Simulation summary

We ran r2SCAN on a (101)-oriented surface of PrPd2Al (space group #62) (remark: on (101), S next to Al and Pr, H to Pd and Pr) and found that its H2S dissociated-state energy with the fragments next to each other (r2SCAN meta-GGA) is -2.00 eV.
When a (010)-oriented surface of HoNiAl4 (space group #63) is calculated with r2SCAN (remark: on (010), S next to Ho, H to Al and Ho), the H2S dissociated-state energy with the fragments next to each other (r2SCAN meta-GGA) is -1.79 eV.
We ran r2SCAN on a (110)-oriented surface of L10 PdHg (remark: on (110), S next to Hg and Pd, H to Pd) and found that its H2S dissociated-state energy with the fragments next to each other (r2SCAN meta-GGA) is -0.28 eV.
When a (114)-oriented surface of MgPd6In (space group #107) is calculated with r2SCAN (remark: on the first side of (114), next to Mg and Pd), the H2S dissociated-state energy with the fragments next to each other (r2SCAN meta-GGA) is -1.44 eV.
When the (121) surface of FePt4 (space group I4/m) is calculated with r2SCAN (remark: on (121), S next to Fe and Pt, H to Pt), the H2S dissociated-state energy with the fragments next to each other (r2SCAN meta-GGA) is -1.53 eV.
We ran r2SCAN on a (011)-oriented surface of orthorhombic PtSi (remark: on (011), next to Si) and found that its H2S dissociated-state energy with the fragments next to each other (r2SCAN meta-GGA) is -2.13 eV.
We ran r2SCAN on a (210)-oriented surface of LuPdGa (space group #62) (remark: on (210), S next to Lu, H to Ga, Lu and Pd) and found that its H2S dissociated-state energy with the fragments next to each other (r2SCAN meta-GGA) is -2.11 eV.
When a (211)-oriented surface of A15 Ti3Pd is calculated with r2SCAN (remark: on (211), next to Ti), the H2S dissociated-state energy with the fragments next to each other (r2SCAN meta-GGA) is -3.74 eV.
We ran r2SCAN on a (112)-oriented surface of WNi6Al (space group #123) (remark: on (112), S next to Ni and W, H to Ni) and found that its H2S dissociated-state energy with the fragments next to each other (r2SCAN meta-GGA) is -3.28 eV.
We ran r2SCAN on the (001) surface of FeNi4Zn3 (space group P4/mmm) (remark: on the Ni side of (001), S next to Ni, H to Fe and Ni) and found that its H2S dissociated-state energy with the fragments next to each other (r2SCAN meta-GGA) is -2.38 eV.
When a (211)-oriented surface of Ni2B (space group #140) is calculated with r2SCAN (remark: on (211), S next to Ni, H to B and Ni), the H2S dissociated-state energy with the fragments next to each other (r2SCAN meta-GGA) is -1.73 eV.
We ran r2SCAN on a (010)-oriented surface of Tm5Ni2In4 (space group #55) (remark: on (010), S next to Tm, H to In and Tm) and found that its H2S dissociated-state energy with the fragments next to each other (r2SCAN meta-GGA) is -3.08 eV.
We ran r2SCAN on a (201)-oriented surface of La2Pd2In (space group #127) (remark: on (201), S next to La, H to La and Pd) and found that its H2S dissociated-state energy with the fragments next to each other (r2SCAN meta-GGA) is -2.34 eV.
When a (110)-oriented surface of BaPdSi (space group #198) is calculated with r2SCAN (remark: on (110), S next to Ba and Si, H to Ba and Pd), the H2S dissociated-state energy with the fragments next to each other (r2SCAN meta-GGA) is -1.97 eV.
We ran r2SCAN on the (112) surface of Ce2PdGa7 (space group P4mm) (remark: on the PdGa side of (112), S next to Ce and Pd, H to Ce, Ga and Pd) and found that its H2S dissociated-state energy with the fragments next to each other (r2SCAN meta-GGA) is -1.64 eV.
When the (001) surface of YNi9Zn2 (space group P4/mbm) is calculated with r2SCAN (remark: on the Ni side of (001), next to Ni), the H2S dissociated-state energy with the fragments next to each other (r2SCAN meta-GGA) is -1.73 eV.
We ran r2SCAN on a (01-18)-oriented surface of MnNi4Zn3 (space group #166) (remark: on (01−18), next to Mn and Ni) and found that its H2S dissociated-state energy with the fragments next to each other (r2SCAN meta-GGA) is -2.58 eV.
We ran r2SCAN on the (112) surface of CaPdIn5 (space group P4/mmm) (remark: on (112), nearest to In) and found that its H2S dissociated-state energy with the fragments next to each other (r2SCAN meta-GGA) is -0.79 eV.
When a (100)-oriented surface of Dy2PdGe (space group #11) is calculated with r2SCAN (remark: on (100), S next to Dy, H to Dy and Pd), the H2S dissociated-state energy with the fragments next to each other (r2SCAN meta-GGA) is -2.45 eV.
We ran r2SCAN on a (10-10)-oriented surface of LaNi3In2 (space group #189) (remark: on (10−10), S next to La, H to In and La) and found that its H2S dissociated-state energy with the fragments next to each other (r2SCAN meta-GGA) is -1.40 eV.
When a (221)-oriented surface of Mn3Pt5 (space group #65) is calculated with r2SCAN (remark: on (221), S next to Mn, H to Pt), the H2S dissociated-state energy with the fragments next to each other (r2SCAN meta-GGA) is -1.61 eV.
When a (20-1)-oriented surface of Ni3Si4 (space group #12) is calculated with r2SCAN (remark: on (20−1), S next to Ni and Si, H to Si), the H2S dissociated-state energy with the fragments next to each other (r2SCAN meta-GGA) is -1.18 eV.
When the (103) surface of La2Pd4GaGe3 (space group P4mm) is calculated with r2SCAN (remark: on the second side of (103), S next to La, H to Ga, La and Pd), the H2S dissociated-state energy with the fragments next to each other (r2SCAN meta-GGA) is -1.70 eV.
When a (0001)-oriented surface of La2Pt6Al (space group #166) is calculated with r2SCAN (remark: on (0001), S next to La and Pt, H to Pt), the H2S dissociated-state energy with the fragments next to each other (r2SCAN meta-GGA) is -2.55 eV.